First-principles data

Sc$_3$PtGaAl$_2$Ge$_2$ (space group Amm2, #38) by DFT-r2SCAN → ρλ along the worst axis 25.7 ×10⁻¹⁶ Ω m²